First-principles data

Compound	Symmetry	System	Theory	Result	experimental value
fluorite-type CoSi₂	-	at 3 GPa	PBE	lowest optical phonon at the zone centre (negative if imaginary) 334.9 cm⁻¹	-
cubic SrTiO₃	Pm3̄m	+1.6% uniaxial strain along [110]	HSE06	calculated band gap 3.20 eV	unstrained SrTiO3 (cubic perovskite, Pm-3m): band gap 3.2 eV